First-principles data

the reaction MoCl5(g) + 5/2 HCHO(g) → Mo(s) + 5/2 CO(g) + 5 HCl(g)
functional: optB88-vdW//rev-vdW-DF2
remark: this method missed its lab check, putting depositions too far uphill
reaction energy without zero-point or thermal corrections: 1.95 eV
free energy change of the reaction at 200 °C, 1 bar of each gas: -0.98 eV
free energy change of the reaction at 300 °C, 1 bar of each gas: -1.50 eV
free energy change of the reaction at 400 °C, 1 bar of each gas: -2.02 eV

RuO4 (g) + 4 CH3CH2OH (g) = Ru (s) + 4 CH3CHO (g) + 4 H2O (g)
functional: rev-vdW-DF2
remark: this method missed its lab check, putting depositions too far uphill
reaction energy without zero-point or thermal corrections: -2.88 eV
free energy change of the reaction at 200 °C, 1 bar of each gas: -5.55 eV
free energy change of the reaction at 300 °C, 1 bar of each gas: -6.04 eV
free energy change of the reaction at 400 °C, 1 bar of each gas: -6.53 eV

the reaction Rh(C2H4)2(acac)(g) + 18 O3(g) → Rh(s) + 9 CO2(g) + 11/2 H2(g) + 18 O2(g) + 2 H2O(g), acac: acetylacetonate
functional: r2SCAN+rVV10//rev-vdW-DF2
remark: this method missed its lab check, putting depositions too far uphill
reaction energy without zero-point or thermal corrections: -67.42 eV
free energy change of the reaction at 200 °C, 1 bar of each gas: -78.14 eV
free energy change of the reaction at 300 °C, 1 bar of each gas: -80.23 eV
free energy change of the reaction at 400 °C, 1 bar of each gas: -82.29 eV